When ordered InGa0.5Al0.5O3 (Cm) is calculated with PBE, the volume per atom is 12.2 Å³ per atom.